We ran rev-vdW-DF2 on NH adsorbed on Ir(211) precovered with 9.1 NH per nm² (1.09 nm² cell) and found that its net Bader charge of the adsorbate is -0.52 e, its work function shift upon adsorption is 0.04 eV and its harmonic ν_max of the adsorbate is 3315 cm-1.
When SiH3(NiPr2) on an amorphous HfO2 film surface with [OH] = 6.7 nm⁻² (associative (non-dissociative) adsorption at 0.84 nm⁻²) is calculated with r2SCAN+rVV10 (remark: one small patch, and a learned potential made the glass), the net Bader charge of the adsorbate is 0.02 e and the adsorbate-induced shift of the vacuum level is -0.35 eV.
When Cl-precovered Ru(0001) (6.9 Cl per nm²) with adsorbed SiH4 (1.02 nm² of surface per periodic cell) is calculated with rev-vdW-DF2 (remark: it may split as it lands), the net Bader charge of the adsorbate is 0.35 e, the work function shift upon adsorption is 0.29 eV and the harmonic ν_max of the adsorbate is 2216 cm-1.
We ran r2SCAN+rVV10 on HfBr4 adsorbed on Si(100)-(2×1), with one OH and one H on each dimer, and every OH on the same side of the row (coverage 0.85 per nm², intact) and found that its net Bader charge of the adsorbate is -0.03 e and its adsorbate-induced shift of the vacuum level is 0.88 eV.
When atomic F adsorbed on bare CoSi2(111), ending in a Si-Co-Si trilayer (adsorbate loading of 0.91 per nm²) is calculated with r2SCAN+rVV10, the net Bader charge of the adsorbate is -0.88 e, the Δφ upon adsorption is 0.13 eV and the absolute net spin population of the adsorbate from Hirshfeld analysis is 0.00 μ_B.
When HfCp(NMe2)3 adsorbed on hydroxylated anatase TiO2(001), with 4.7 terminal OH per nm² (associative (non-dissociative) adsorption at 0.78 nm⁻²) is calculated with r2SCAN+rVV10 (remark: the real surface's reconstruction is left out; at best metastable, as a reacted form is lower in r2SCAN+rVV10), the net Bader charge of the adsorbate is 0.18 e and the adsorbate-induced shift of the vacuum level is -1.10 eV.
When the (CH3)3CN adsorbate on a tetragonal MoSi2(112) slab with Si termination and a pre-existing N adlayer of 7.3 atoms nm⁻² (1.24 nm² of surface per periodic cell) is calculated with rev-vdW-DF2 (remark: the surface itself rearranges; an adsorbed state may be short-lived; the layer has a lower arrangement that the search missed; may include a further rebuilding of the surface), the net Bader charge of the adsorbate is -1.38 e, the work function shift upon adsorption is -0.49 eV and the harmonic ν_max of the adsorbate is 3018 cm-1.
When CoCp2 adsorbed on bare cubic TaN(100), distorted (associative (non-dissociative) adsorption at 0.65 nm⁻²) is calculated with r2SCAN+rVV10 (remark: the program warned about an electronic state; partly dissociated, with a bond stretched by over 18%; the thin slab distorts; the surface is metastable, as it has a lower form), the net Bader charge of the adsorbate is -1.08 e, the Δφ upon adsorption is -0.08 eV and the absolute net spin population of the adsorbate from Hirshfeld analysis is 0.04 μ_B.
We ran rev-vdW-DF2 on CH2(ads) on Mo3Si(110) with Si termination and found that its net Bader charge of the adsorbate is -0.96 e, its ΔΦ upon adsorption (1 adsorbate per 1.35 nm²) is 0.02 eV and its harmonic ν_max of the adsorbate is 3041 cm-1.
When atomic bromine adsorbed on molybdenum (110) with iodine preadsorbed at 5.3 atoms/nm² (1.12 nm² of surface per periodic cell) is calculated with rev-vdW-DF2 (remark: the layer rearranges into a higher form than its reference, and a lower one may exist), the net Bader charge of the adsorbate is -0.51 e, the work function shift upon adsorption is -0.04 eV and the harmonic ν_max of the adsorbate is 165 cm-1.
We ran r2SCAN+rVV10 on SiPh(OMe)3 adsorbed on bare β-Mo2N(001) (coverage 0.69 per nm², intact) (remark: the surface is metastable, as it has a lower form) and found that its net Bader charge of the adsorbate is -1.24 e and its Δφ upon adsorption is -0.85 eV.
We ran r2SCAN+rVV10 on C2H4 adsorbed on amorphous SiO2 with 4.1 Si-CH3 per nm² (coverage 0.69 per nm², intact) (remark: one small patch, and a learned potential made the glass; at best metastable, as a reacted form is lower in r2SCAN+rVV10) and found that its net Bader charge of the adsorbate is 0.01 e and its adsorbate-induced shift of the vacuum level is 0.02 eV.
We ran rev-vdW-DF2 on Rh(CH3C(O)CHC(CH2)O)(CO)2 adsorbed on Rh(111) and found that its net Bader charge of the adsorbate is -0.51 e, its ΔΦ upon adsorption (1 adsorbate per 1.57 nm²) is -0.31 eV and its harmonic ν_max of the adsorbate is 3062 cm-1.
When AlH3I(ads) on Al3Ta(110) with Al termination is calculated with rev-vdW-DF2, the net Bader charge of the adsorbate is -1.45 e, the ΔΦ upon adsorption (1 adsorbate per 1.4 nm²) is 0.35 eV and the harmonic ν_max of the adsorbate is 1343 cm-1.
When Al(CH3)3Cl(ads) on W(110) is calculated with rev-vdW-DF2 (remark: a bond is so stretched that an adsorbate may be little more than its pieces; some starts fell apart, so it may be short-lived), the net Bader charge of the adsorbate is -0.76 e, the ΔΦ upon adsorption (1 adsorbate per 1.14 nm²) is -0.57 eV and the harmonic ν_max of the adsorbate is 3012 cm-1.
When pyridine adsorbed on β-Si3N4(0001) with 6.0 F and 6.0 NH per nm² (associative (non-dissociative) adsorption at 0.67 nm⁻²) is calculated with r2SCAN+rVV10, the net Bader charge of the adsorbate is 0.04 e and the adsorbate-induced shift of the vacuum level is -0.40 eV.
When CF3COOH on an otherwise clean Co(0001) surface (associative (non-dissociative) adsorption at 1.19 nm⁻²) is calculated with r2SCAN+rVV10, the net Bader charge of the adsorbate is -0.91 e, the Δφ upon adsorption is -0.18 eV and the absolute net spin population of the adsorbate from Hirshfeld analysis is 0.11 μ_B.
We ran r2SCAN+rVV10 on WCl6 adsorbed on the clean TiN(100) surface (associative (non-dissociative) adsorption at 0.86 nm⁻²) (remark: at best metastable, as a reacted form is lower in r2SCAN+rVV10) and found that its net Bader charge of the adsorbate is -1.51 e, its Δφ upon adsorption is 2.30 eV and its absolute net spin population of the adsorbate from Hirshfeld analysis is 1.93 μ_B.
We ran rev-vdW-DF2 on TiCpCl2 adsorbed on Si/Ti-terminated C54-TiSi2(131) (axes a < b < c) and found that its net Bader charge of the adsorbate is -0.19 e, its ΔΦ upon adsorption (1 adsorbate per 1.11 nm²) is -0.26 eV and its harmonic ν_max of the adsorbate is 3159 cm-1.
We ran rev-vdW-DF2 on CH3C(CH2)CH2 adsorbed on Al-terminated RuAl(100) precovered with 1.9 tmm per nm² (1.07 nm² cell, tmm: trimethylenemethane) and found that its net Bader charge of the adsorbate is -0.84 e, its work function shift upon adsorption is -0.17 eV and its harmonic ν_max of the adsorbate is 3092 cm-1.
When CH3C adsorbed on Si-terminated PtSi(011) (axes b < a < c) is calculated with rev-vdW-DF2 (remark: the surface itself rearranges), the net Bader charge of the adsorbate is -1.29 e, the ΔΦ upon adsorption (1 adsorbate per 1.58 nm²) is -0.26 eV and the harmonic ν_max of the adsorbate is 2976 cm-1.
When C_ad on Cu(111) is calculated with rev-vdW-DF2, the net Bader charge of the adsorbate is -0.61 e, the ΔΦ upon adsorption (1 adsorbate per 0.9 nm²) is 0.19 eV and the harmonic ν_max of the adsorbate is 521 cm-1.
When AlMe2Cl adsorbed on GaN(10-10), with one F on each top Ga and one H on each top N (associative (non-dissociative) adsorption at 1.01 nm⁻²) is calculated with r2SCAN+rVV10 (remark: at best metastable, as a reacted form is lower in r2SCAN+rVV10), the net Bader charge of the adsorbate is 0.09 e and the adsorbate-induced shift of the vacuum level is 0.15 eV.
When Al(EtCp)I adsorbed on Al/Ir-terminated IrAl(110) is calculated with rev-vdW-DF2 (remark: some starts fell apart, so it may be short-lived), the net Bader charge of the adsorbate is 0.27 e, the ΔΦ upon adsorption (1 adsorbate per 1.02 nm²) is -0.53 eV and the harmonic ν_max of the adsorbate is 3064 cm-1.